Simulation summary

Task: estimate the r2SCAN+rVV10 result for one Cu adatom on Cu(100) with substitutional Sn at x = 0.25 in the first atomic layer (remark: not checked against measurements; the adatom is partly embedded, or the surface buckles under it; the added element's arrangement is assumed).
Answer: surface migration energy by the hopping mechanism, easiest direction 0.562 eV